Calculated properties

| formula | space group | case | functional | result | lab value |
|---|---|---|---|---|---|
| Fe6Ge5 | C2/m | - | r2SCAN+rVV10 | formation energy 0.02 eV per atom | - |
| FeMgSiO4 | Pnma | neutral Fe vacancy | r2SCAN+U | change in total supercell magnetisation on introducing a vacancy 6 μ_B | - |
| Ni3Sn-type LaAl3 | P63/mmc | - | DFT-r2SCAN | mean formation energy of a set of vacancies 2.02 eV | - |
| NiTi4Si4 | Pnma | - | DFT-r2SCAN | formation energy -0.79 eV per atom | - |
| Hf2Co2Ga | Immm | - | DFT-r2SCAN | maximum on-site magnetic moment 0.96 μ_B; saturation magnetization 0.23 T; absolute DOS spin polarization at EF 26 %; lowest energy among non-FM spin configurations, referenced to FM 18 meV per magnetic atom | - |
| marcasite ferrous disulfide | - | - | DFT-r2SCAN | K0 155 GPa | bulk modulus = 146.5 GPa (marcasite, 298 K, DAC XRD compression) |
| AgCd2InS4 | I-42m | - | DFT-r2SCAN | high-frequency dielectric constant ε∞ (r2SCAN) 5.97 | - |
| BiSb3S6 | P21/m | - | r2SCAN+rVV10 | K0 32 GPa | - |